(001) silicon with a nitrided SiO2 dielectric, added F atom (bonded to 1 Si at 1.61 Å; 0.7 Å into the amorphous SiO2 from the interface) at a Si dangling bond (backed by three Si, a model of the Pb1 centre) with added F (charge 0; at the interface) in a stack | r²SCAN ΔSCF on HSE06 geometries (remark: atoms' shifts narrowly missed their lab check; one small model of the interface) | core-level F 1s binding energy (from the valence band maximum of Si, calibrated to one measured line): 685.38 eV
bare m-HfO2(001) surface, F atom (bonded to C) of intact adsorbed CHF3, coverage = 0.95/nm2 | HSE06 ΔSCF on r²SCAN+rVV10 geometries (remark: its lab check passed, but had no case like this; the surface is metastable, as it has a lower form; a bond of the surface opens) | core-level F 1s binding energy (from the vacuum level of the adsorbate-free surface, calibrated to one measured line): 695.21 eV
Cl/Si(100)-(2×1) (1 ML, one Cl per dimer atom), F atom (in F5Ta; bonded to Ta, and to Si of the surface) of reacted TaF5 (turned into ClF5Ta (with Cl from the slab, on Si)), coverage = 0.85/nm2 | PBEsol ΔSCF on r²SCAN+rVV10 geometries (remark: its lab check passed, but had no case like this; other products may be lower) | core-level F 1s binding energy (from the vacuum level of the adsorbate-free surface, calibrated to one measured line): 692.00 eV
a-Al2O3 on a-InGaZnO4, added F atom (bonded to 1 Al at 1.74 Å and 1 Ga at 1.93 Å with an angle of 112°; 1.0 Å into the amorphous Al2O3 from the interface) at an O vacancy with added 2 F (charge 0; 2.4 Å into the amorphous Al2O3 from the interface) in a stack | r²SCAN ΔSCF on HSE06 geometries (remark: atoms' shifts narrowly missed their lab check; one small model of the interface) | core-level F 1s binding energy (on a scale that puts the mean O 1s line of the amorphous Al2O3 at 531 eV, calibrated to one measured line of each element): 686.74 eV
hydroxyl-terminated hexagonal La2O3(0001) with a surface OH density of 10.0 nm⁻², F atom (bonded to Mo; accepting an H bond from O; one of 4 alike) of intact adsorbed MoF6, coverage = 0.83/nm2 | r²SCAN ΔSCF on r²SCAN+rVV10 geometries (remark: its lab check passed, but had no case like this; one of several forms of this termination; the surface is metastable, as it has a lower form; a bond of the surface opens; a little less sure, as it converged slowly) | core-level F 1s binding energy (from the vacuum level of the adsorbate-free surface, calibrated to one measured line): 688.51 eV
a-SiO2 on a-InGaZnO4, added F atom (bonded to 1 Ga at 1.91 Å and 1 In at 2.20 Å with an angle of 154°; 6.4 Å into the amorphous InGaZnO4 from the interface) at an O vacancy with added F (charge +1; 6.4 Å into the amorphous InGaZnO4 from the interface) in a stack | PBEsol ΔSCF on HSE06 geometries (remark: atoms' shifts narrowly missed their lab check; one small model of the interface) | core-level F 1s binding energy (from the valence band maximum of amorphous InGaZnO4, calibrated to one measured line): 684.00 eV
monoclinic HfO2(001) between Ti3AlC(001) electrodes, added F atom (bonded to 5 Ti at 2.05 to 2.09 Å; 2.1 Å into the electrode from the electrode's outer plane) at F on C's site (2.1 Å into the electrode from the electrode's outer plane) in a stack | LAK ΔSCF on r²SCAN geometries (remark: atoms' shifts narrowly missed their lab check; one small model of the interface; includes a wider rearrangement of the stack; the stack's own moments are left out) | core-level F 1s binding energy (from the Fermi level, calibrated to one measured line): 687.76 eV
CH3-capped (101) facet of SiO2 in the α-cristobalite phase with 4.9 Si–CH3 bonds per nm², F atom (in CHF2; bonded to C; one of 2 alike) of reacted CF2 (turned into CHF2 (with H from the slab, on C)), coverage = 0.61/nm2 | PBEsol ΔSCF on r²SCAN+rVV10 geometries (remark: its lab check passed, but had no case like this; other products may be lower) | core-level F 1s binding energy (from the vacuum level of the adsorbate-free surface, calibrated to one measured line): 691.83 eV
bare m-ZrO2(-111) surface, F atom (bonded to C, and to Zr of the surface; F-C 1.49 Å, F-surface Zr 2.51 Å) of intact adsorbed hexafluorobutadiene, coverage = 0.75/nm2 | PBEsol ΔSCF on r²SCAN+rVV10 geometries (remark: its lab check passed, but had no case like this; at best metastable, as a reacted form is lower) | core-level F 1s binding energy (from the vacuum level of the adsorbate-free surface, calibrated to one measured line): 690.69 eV
monoclinic ZrO2(010) between TiN(001) electrodes with 5.5 more O per nm², added F atom (bonded to 1 Ti at 2.05 Å and 1 Zr at 2.21 Å with an angle of 154°; 2.1 Å into the monoclinic ZrO2(010) from the electrode's outer plane) at interstitial F (2.1 Å into the monoclinic ZrO2(010) from the electrode's outer plane) in a stack | PBEsol ΔSCF on r²SCAN geometries (remark: atoms' shifts narrowly missed their lab check; one small model of the interface; includes a wider rearrangement of the stack; the oxide's binding energies are probably too high) | core-level F 1s binding energy (from the Fermi level, calibrated to one measured line): 684.18 eV
GaN(10-10), with one F on each top Ga and one H on each top N, surface F atom (bonded to Hf of the adsorbate; accepting an H bond from N; 0.8 Å above the adsorbate-free surface's top heavy atom) beside reacted HfCl4 (turned into Cl4FHf (with F from the slab, on F and Ga)), coverage = 1.01/nm2 | HSE06 ΔSCF on r²SCAN+rVV10 geometries (remark: its lab check passed, but had no case like this; other products may be lower) | core-level F 1s binding energy (from the vacuum level of the adsorbate-free surface, calibrated to one measured line): 690.42 eV
AlN(0001), with three F for every four top Al atoms, surface F atom (bonded to Al, and to Al of the adsorbate; 0.1 Å below the adsorbate-free surface's top heavy atom; one of 2 alike) beside intact adsorbed AlCl3, coverage 1.00 per nm² | HSE06 ΔSCF on r²SCAN+rVV10 geometries (remark: its lab check passed, but had no case like this; the slab has an unscreened polarization field; partly dissociated, with a bond stretched by over 18%; the slab's own field lowers the top's lines by roughly 0.55 eV against the substrate's; at best metastable, as a reacted form is lower; a bond of the surface opens) | core-level F 1s binding energy (from the vacuum level of the adsorbate-free surface, calibrated to one measured line): 693.48 eV